RbTlCdBr6 (#149); r2SCAN+rVV10; nearest neighbours (Cd–Br): 2.77 Å; nearest neighbours (Tl–Br): 2.77 Å; nearest neighbours (Rb–Br): 3.36 Å
Cs2NaUOF5 (#107); r2SCAN+U; nearest neighbours (U–O): 1.95 Å; nearest neighbours (U–F): 2.26 Å; nearest neighbours (Na–F): 2.33 Å; nearest neighbours (Cs–F): 3.22 Å
HgFeNpO6 (#102); r2SCAN+U; nearest neighbours (Np–O): 1.96 Å; nearest neighbours (Fe–O): 1.97 Å; nearest neighbours (Hg–O): 2.21 Å
La2Pd12As7 (#147); r²SCAN; nearest neighbours (Pd–As): 2.47 Å; nearest neighbours (La–As): 3.21 Å
Fe7Ir (I4/mmm); r²SCAN; nearest neighbours (Fe–Fe): 2.48 Å; nearest neighbours (Fe–Ir): 2.53 Å
Rb2Rh(NO3)5·H2O (#2); r²SCAN; nearest neighbours (H–O): 0.98 Å; nearest neighbours (N–O): 1.22 Å; nearest neighbours (Rh–O): 2.01 Å; nearest neighbours (Rb–O): 2.86 Å
fluorite-type barium difluoride; r²SCAN; nearest neighbours (Ba–F): 2.68 Å
GaZr6N4 (Cmcm); r²SCAN; nearest neighbours (Zr–N): 2.21 Å; nearest neighbours (Ga–Zr): 2.70 Å
TaP4S6Cl5 (P-1); r2SCAN+rVV10; nearest neighbours (P–S): 1.99 Å; nearest neighbours (Ta–Cl): 2.29 Å
Sc4PTe3 (Cmmm); r²SCAN; nearest neighbours (Sc–P): 2.58 Å; nearest neighbours (Sc–Te): 2.89 Å
Ba2Pt4AgGe3 (#115); r²SCAN; nearest neighbours (Pt–Ge): 2.52 Å; nearest neighbours (Pt–Ag): 2.69 Å; nearest neighbours (Ba–Pt): 3.39 Å
SrMg3Al2 (C2/m); r²SCAN; nearest neighbours (Al–Al): 2.53 Å; nearest neighbours (Mg–Al): 2.79 Å; nearest neighbours (Sr–Al): 3.48 Å